Computed values

GGA-PBE gives Cu3In2GaS3Se3 (P31m, trigonal) a density of states within about 0.4 eV of the Fermi energy of 0.238 states/eV per atom. HSE06@PBE gives LaTaO4 (P2/c) a calculated lowest direct bandgap of 6.158 eV. GGA-PBE predicts that the ordered CdS0.75Se0.25 (11-20) surface (P3m1, trigonal) (film 4.2 angstroms in thickness) has an ionization potential of 6.1 eV. r2SCAN+D3(BJ) gives a freestanding sheet of HfZrS3Te (Cm, monoclinic) (2L) a cleavage energy Ecl of 0.3 J/m2. GGA-PBEsol predicts that C40 NbSi2 (P6222) has a density of states within about 0.2 eV of the Fermi energy of 0.368 states/eV per atom. r²SCAN predicts that the (110) surface of TiRuO4 (I41md) (6.9 Å film) (remark: doubtful: it includes the strain energy of another functional's geometry) has a surface formation energy of 1.5 J/m2. GGA-PBEsol predicts that substitutional Sb in elemental selenium (Se) (P3121, trigonal) (-1% biaxial strain in the (0001) plane, 1/27 doping) (remark: doubtful) has an energy of substitution of -0.4 eV. r2SCAN+rVV10 gives the (11-20) surface of WSiC2 (P3m1) (4.6 Å film) an EA of 4.6 eV.